First-principles data

Zn2SrF6 (P-31m)
functional: r²SCAN
maximum phonon frequency: 465 cm^-1
maximum ω_LO(Γ): 465 cm^-1
⟨ω_ph⟩: 237 cm^-1
T_D derived from the average phonon frequency: 454 K
largest gap in the vibrational density of states (VDOS): 0 cm^-1
ZPE: 44.1 meV/atom

ZrMn2Ba3O9 (P6_3/mmc)
functional: r2SCAN+U
maximum phonon frequency: 781 cm^-1
⟨ω_ph⟩: 325 cm^-1
T_D derived from the average phonon frequency: 624 K
largest gap in the vibrational density of states (VDOS): 27 cm^-1
ZPE: 60.5 meV/atom
specific heat c_v at 298 K: 0.393 kJ/(kg K)

V3Zn2O8 (P1)
functional: r2SCAN+U
maximum phonon frequency: 805 cm^-1
maximum ω_LO(Γ): 805 cm^-1
⟨ω_ph⟩: 381 cm^-1
T_D derived from the average phonon frequency: 732 K
largest gap in the vibrational density of states (VDOS): 8 cm^-1
ZPE: 70.9 meV/atom

LuAgSe2 (P212121)
functional: r²SCAN
maximum phonon frequency: 207 cm^-1
maximum ω_LO(Γ): 207 cm^-1
⟨ω_ph⟩: 111 cm^-1
T_D derived from the average phonon frequency: 213 K
largest gap in the vibrational density of states (VDOS): 0 cm^-1
ZPE: 20.6 meV/atom

PdAlCr4S8 (I-4m2)
functional: r²SCAN
maximum phonon frequency: 431 cm^-1
maximum ω_LO(Γ): 419 cm^-1
⟨ω_ph⟩: 255 cm^-1
T_D derived from the average phonon frequency: 489 K
largest gap in the vibrational density of states (VDOS): 0 cm^-1
ZPE: 47.4 meV/atom

CuZnCr4Se8 (F-43m)
functional: r²SCAN
maximum phonon frequency: 285 cm^-1
⟨ω_ph⟩: 172 cm^-1
T_D derived from the average phonon frequency: 330 K
largest gap in the vibrational density of states (VDOS): 0 cm^-1
ZPE: 32.0 meV/atom
specific heat c_v at 298 K: 0.338 kJ/(kg K)

C4H6MnN6O3 (P2_1/c)
functional: r2SCAN+rVV10
maximum phonon frequency: 3698 cm^-1
⟨ω_ph⟩: 911 cm^-1
T_D derived from the average phonon frequency: 1747 K
largest gap in the vibrational density of states (VDOS): 1008 cm^-1
ZPE: 169.4 meV/atom
specific heat c_v at 298 K: 1.16 kJ/(kg K)

neighborite (MgNaF3)
functional: r²SCAN
maximum phonon frequency: 596 cm^-1
maximum ω_LO(Γ): 596 cm^-1
⟨ω_ph⟩: 282 cm^-1
T_D derived from the average phonon frequency: 541 K
largest gap in the vibrational density of states (VDOS): 0 cm^-1
ZPE: 52.5 meV/atom

FeBiOTe2 (P1)
functional: r²SCAN
remark: has imaginary modes; may be too low, without LO-TO splitting
maximum phonon frequency: 495 cm^-1

Mg6Sr4F19 (I23)
functional: r²SCAN
remark: may be too low, without LO-TO splitting
maximum phonon frequency: 514 cm^-1

Si2Se (Cmcm)
functional: r2SCAN+rVV10
remark: may be too low, without LO-TO splitting
maximum phonon frequency: 530 cm^-1

Sn2PtRuNb2 (I-42d)
functional: r²SCAN
maximum phonon frequency: 271 cm^-1
maximum ω_LO(Γ): 268 cm^-1
⟨ω_ph⟩: 168 cm^-1
T_D derived from the average phonon frequency: 322 K
largest gap in the vibrational density of states (VDOS): 0 cm^-1
ZPE: 31.3 meV/atom

ErSeI (Pmmn)
functional: r2SCAN+rVV10
maximum phonon frequency: 229 cm^-1
maximum ω_LO(Γ): 229 cm^-1
⟨ω_ph⟩: 109 cm^-1
T_D derived from the average phonon frequency: 209 K
largest gap in the vibrational density of states (VDOS): 0 cm^-1
ZPE: 20.3 meV/atom

Bi2Ba5O10 (Cc)
functional: r²SCAN
maximum phonon frequency: 630 cm^-1
maximum ω_LO(Γ): 630 cm^-1
⟨ω_ph⟩: 243 cm^-1
T_D derived from the average phonon frequency: 466 K
largest gap in the vibrational density of states (VDOS): 14 cm^-1
ZPE: 45.2 meV/atom

MnNiCa2O6 (P312)
functional: r2SCAN+U
maximum phonon frequency: 694 cm^-1
⟨ω_ph⟩: 386 cm^-1
T_D derived from the average phonon frequency: 741 K
largest gap in the vibrational density of states (VDOS): 0 cm^-1
ZPE: 71.9 meV/atom
specific heat c_v at 298 K: 0.636 kJ/(kg K)

Te2SeO7 (Pmn2_1)
functional: r2SCAN+rVV10
maximum phonon frequency: 933 cm^-1
maximum ω_LO(Γ): 933 cm^-1
⟨ω_ph⟩: 369 cm^-1
T_D derived from the average phonon frequency: 707 K
largest gap in the vibrational density of states (VDOS): 87 cm^-1
ZPE: 68.6 meV/atom

V2SiO4 (Pnma)
functional: r2SCAN+U
maximum phonon frequency: 1029 cm^-1
maximum ω_LO(Γ): 1029 cm^-1
⟨ω_ph⟩: 443 cm^-1
T_D derived from the average phonon frequency: 851 K
largest gap in the vibrational density of states (VDOS): 215 cm^-1
ZPE: 82.5 meV/atom

Sn2Ho2O7 pyrochlore
functional: r²SCAN
maximum phonon frequency: 774 cm^-1
⟨ω_ph⟩: 344 cm^-1
T_D derived from the average phonon frequency: 660 K
largest gap in the vibrational density of states (VDOS): 19 cm^-1
ZPE: 64.0 meV/atom
specific heat c_v at 298 K: 0.313 kJ/(kg K)

β-SnF2 (P212121)
functional: r²SCAN
maximum phonon frequency: 511 cm^-1
maximum ω_LO(Γ): 511 cm^-1

TiGeSi (C2/c)
functional: r²SCAN
maximum phonon frequency: 380 cm^-1
⟨ω_ph⟩: 230 cm^-1
T_D derived from the average phonon frequency: 441 K
largest gap in the vibrational density of states (VDOS): 0 cm^-1
ZPE: 42.7 meV/atom
specific heat c_v at 298 K: 0.451 kJ/(kg K)

inverse perovskite Ba3GeO (Pnma)
functional: r2SCAN+rVV10
maximum phonon frequency: 306 cm^-1
⟨ω_ph⟩: 117 cm^-1
T_D derived from the average phonon frequency: 224 K
largest gap in the vibrational density of states (VDOS): 22 cm^-1
ZPE: 21.7 meV/atom
specific heat c_v at 298 K: 0.240 kJ/(kg K)

SnCa6O8 (Fm-3m)
functional: r²SCAN
maximum phonon frequency: 583 cm^-1
maximum ω_LO(Γ): 583 cm^-1
⟨ω_ph⟩: 311 cm^-1
T_D derived from the average phonon frequency: 596 K
largest gap in the vibrational density of states (VDOS): 0 cm^-1
ZPE: 57.8 meV/atom

CuK3S2 (R-3c)
functional: r2SCAN+rVV10
maximum phonon frequency: 432 cm^-1
maximum ω_LO(Γ): 432 cm^-1
⟨ω_ph⟩: 147 cm^-1
T_D derived from the average phonon frequency: 282 K
largest gap in the vibrational density of states (VDOS): 119 cm^-1
ZPE: 27.3 meV/atom

Y6N5 (C2/m)
functional: r²SCAN
maximum phonon frequency: 512 cm^-1
⟨ω_ph⟩: 277 cm^-1
T_D derived from the average phonon frequency: 532 K
largest gap in the vibrational density of states (VDOS): 19 cm^-1
ZPE: 51.6 meV/atom
specific heat c_v at 298 K: 0.386 kJ/(kg K)

CrAsS3 (Pnma)
functional: r2SCAN+rVV10
maximum phonon frequency: 394 cm^-1
⟨ω_ph⟩: 233 cm^-1
T_D derived from the average phonon frequency: 447 K
largest gap in the vibrational density of states (VDOS): 0 cm^-1
ZPE: 43.3 meV/atom
specific heat c_v at 298 K: 0.496 kJ/(kg K)

Ca(H2PO2)2 (C2/c)
functional: r2SCAN+rVV10
maximum phonon frequency: 2434 cm^-1
⟨ω_ph⟩: 779 cm^-1
T_D derived from the average phonon frequency: 1494 K
largest gap in the vibrational density of states (VDOS): 1141 cm^-1
ZPE: 144.8 meV/atom
specific heat c_v at 298 K: 0.854 kJ/(kg K)

eulytine (Bi4Si3O12)
functional: r²SCAN
maximum phonon frequency: 994 cm^-1
maximum ω_LO(Γ): 994 cm^-1
⟨ω_ph⟩: 398 cm^-1
T_D derived from the average phonon frequency: 764 K
largest gap in the vibrational density of states (VDOS): 311 cm^-1
ZPE: 74.0 meV/atom

AgSbO3 (C2/m)
functional: r²SCAN
maximum phonon frequency: 669 cm^-1
maximum ω_LO(Γ): 656 cm^-1
⟨ω_ph⟩: 337 cm^-1
T_D derived from the average phonon frequency: 646 K
largest gap in the vibrational density of states (VDOS): 94 cm^-1
ZPE: 62.6 meV/atom

Al2MnSe3S (P1)
functional: r²SCAN
maximum phonon frequency: 449 cm^-1
maximum ω_LO(Γ): 449 cm^-1
⟨ω_ph⟩: 211 cm^-1
T_D derived from the average phonon frequency: 406 K
largest gap in the vibrational density of states (VDOS): 38 cm^-1
ZPE: 39.3 meV/atom

C14H14CoN2O8 (P-1)
functional: r2SCAN+rVV10
maximum phonon frequency: 3420 cm^-1
maximum ω_LO(Γ): 3420 cm^-1
⟨ω_ph⟩: 1059 cm^-1
T_D derived from the average phonon frequency: 2032 K
largest gap in the vibrational density of states (VDOS): 1457 cm^-1
ZPE: 197.0 meV/atom

B20 RuGe (P213)
functional: r²SCAN
remark: may be too low, without LO-TO splitting
maximum phonon frequency: 314 cm^-1

defect chalcopyrite CdGa2Te4 (I-4)
functional: r2SCAN+rVV10
maximum phonon frequency: 225 cm^-1
maximum ω_LO(Γ): 225 cm^-1
⟨ω_ph⟩: 121 cm^-1
T_D derived from the average phonon frequency: 232 K
largest gap in the vibrational density of states (VDOS): 13 cm^-1
ZPE: 22.5 meV/atom